First-principles data

PbHgS2 (space group No. 187)
functional: rev-vdW-DF2
mass density: 6.020 g/cm^3
average nearest-neighbour interatomic distance: 2.602 Å
a: 4.180 Å
c-axis length: 17.20 Å
mean distance d_avg of the 3 nearest atoms from the Hg site: 2.464 Å

CuInAsCl (space group No. 160)
functional: PBE+D3(BJ)
mass density: 4.767 g/cm^3
average nearest-neighbour interatomic distance: 2.521 Å
a: 4.074 Å
c-axis length: 21.00 Å
mean distance d_avg of the 4 nearest atoms from the In site: 2.728 Å